{"formula": "surface step CH3CCCCH* + O* → CH2CCCCH* + OH* on the (110) face of molybdenum", "xc": "harmonic transition-state theory on rev-vdW-DF2", "remark": "this method missed its lab check on barriers", "log10 of the forward rate constant in s⁻¹ (200 °C, per site at unit coverages)": -2.8, "log10 of the forward rate constant in s⁻¹ (300 °C, per site at unit coverages)": -0.1, "log10 of the forward rate constant in s⁻¹ (400 °C, per site at unit coverages)": 1.8, "log10 of the backward rate constant in s⁻¹ (300 °C, per site at unit coverages)": 9.8}
{"formula": "rearranged form of amorphous SiO2 with F", "case": "one impact of a neutral 35 eV Ar atom, incident along the normal, aimed at a point 0.1 Å from the middle of the widest gap between the top atoms, on a line that passes 1.84 Å from F 0.5 Å below the top and 1.56 Å from O 1.2 Å below the top, slab at 0 K, depths below the host's highest atom, negative above it", "xc": "r2SCAN molecular dynamics", "remark": "one trajectory, not a mean; a learned potential made the glass", "distance from the projectile to its nearest atom (at 1 fs) [Å]": 3.25, "distance from the projectile to its nearest atom (at 6 fs) [Å]": 2.74, "distance from the projectile to its nearest atom (at 11 fs) [Å]": 2.31, "distance from the projectile to its nearest atom (at 16.1 fs) [Å]": 2.04, "distance from the projectile to its nearest atom (at 21.6 fs) [Å]": 1.91, "distance from the projectile to its nearest atom (at 27.3 fs) [Å]": 2.09}
{"formula": "HF adsorbed on the Rh(211) surface", "xc": "rev-vdW-DF2", "remark": "this method missed its lab check", "adsorption energy (negative if bound) [eV]": -0.34}
{"formula": "Si3N4 (amorphous, rearranged, with NH2 and NH)", "case": "one impact of a neutral 15 eV Ar atom, incident along the normal, aimed at a point 0.1 Å from the middle of the widest gap between the top atoms, on a line that passes 1.87 Å from H 2.1 Å below the top and 0.54 Å from N 3.1 Å below the top, slab at 0 K, at the moment of the greatest force on the projectile", "xc": "r2SCAN molecular dynamics", "remark": "the total energy wasn't well conserved; one trajectory, not a mean; a learned potential made the glass", "kinetic energy of the projectile [eV]": 6.56}